Calculated properties

Q: What does r2SCAN meta-GGA give for Sc3RhSi3 [C2/m, No. 12]?
A: The average net Bader charge per Sc atom is 1.52 e, the average net Bader charge per Rh atom is -1.45 e and the average net Bader charge per Si atom is -1.04 e.

Q: What does r2SCAN meta-GGA give for LaMgGa4 [P6/mmm, No. 191]?
A: The intraband plasma frequency is 4.66 eV, the √⟨v_F²⟩ is 7.67 ×10⁵ m/s, the product of resistivity and mean free path is 18.6 ×10⁻¹⁶ Ω m², the lowest Drude plasma frequency is 2.65 eV, the largest principal value of ω_p is 5.39 eV and the ρλ along the most favorable axis is 14.2 ×10⁻¹⁶ Ω m².

Q: What does r2SCAN+rVV10 give for C22H36N2O8S2 [P-1, No. 2]?
A: The energy separation ΔE to the next valence band is 0.01 eV.

Task: estimate the r2SCAN meta-GGA result for BaAgF5 [P-1, No. 2].
Answer: main component V_zz of the EFG tensor at Ag -26.1 ×10²¹ V/m², asymmetry parameter η of the Ag EFG tensor 0.06, main component V_zz of the EFG tensor at Ba 9.24 ×10²¹ V/m², asymmetry parameter η of the Ba EFG tensor 0.39, magnitude of the Ba quadrupole coupling constant 52.7 MHz and highest-frequency Ba NQR line 27.0 MHz

Task: estimate the r2SCAN meta-GGA result for La3Rh4Si2 [C2/m, No. 12].
Answer: DOS at E_F 0.48 per eV per atom

Q: What does r2SCAN+U give for Li2FeP2O7 [P21]?
A: The number of 3d electrons per iron atom in filled states is 6.2, the band center ε_3d − E_VBM of occupied Fe states is -3.23 eV, the number of 3p electrons per phosphorus atom in filled states is 1.1, the band center ε_3p − E_VBM of occupied P states is -7.12 eV, the number of 2p electrons per oxygen atom in filled states is 5.1 and the band center ε_2p − E_VBM of occupied O states is -4.83 eV.

Q: What does r2SCAN meta-GGA give for Mn3Ta2S8 [Pbam, No. 55]?
A: The bulk resistivity times mean free path along the axis where the product is largest is 521 ×10⁻¹⁶ Ω m² and the transport spin polarization P_t is -100 %.

Q: What does r2SCAN meta-GGA give for Zr2CoNi [P-1, No. 2]?
A: The average atomic basin volume of zirconium from Bader analysis is 14.5 Å³, the average atomic basin volume of cobalt from Bader analysis is 18.2 Å³ and the average atomic basin volume of nickel from Bader analysis is 17.8 Å³.

Task: estimate the r2SCAN meta-GGA result for LaNb6Sn6 [Immm, No. 71].
Answer: number of 5d electrons per lanthanum atom in filled states 2.4, barycentre of the filled part of the La 5d band referenced to the Fermi energy -2.12 eV, number of 4f electrons per lanthanum atom in filled states 0.1, barycentre of the filled part of the La 4f band referenced to the Fermi energy -1.54 eV, number of 4d electrons per niobium atom in filled states 4.3 and barycentre of the filled part of the Nb 4d band referenced to the Fermi energy -1.87 eV

Task: estimate the r2SCAN meta-GGA result for BaIr2GaGe [I4mm, No. 107].
Answer: atomic volume 20.8 Å3/atom

Q: What does r2SCAN+rVV10 shifted to the HSE06 gap give for Na2InGaTe4 [I-4, No. 82]?
A: The ordinary index n_o at 589 nm (E ⊥ c) is 2.81 and the refractive index n_c at 589 nm is 2.78.

Q: What does r2SCAN meta-GGA give for Y8CAs3Se4 [R-3m, No. 166]?
A: The average net Bader charge per Y atom is 1.79 e, the average net Bader charge per C atom is -2.39 e, the average net Bader charge per As atom is -1.95 e and the average net Bader charge per Se atom is -1.51 e.